Computed values

orthorhombic WTiN in Pmn21 | DFT (r2SCAN) | lowest optical phonon at the zone centre (negative if imaginary): 128.2 cm⁻¹
TiAgCu2 in I-4m2 | PET-OMat-S (machine-learned potential) | lowest optical phonon at the zone centre (negative if imaginary): 129.6 cm⁻¹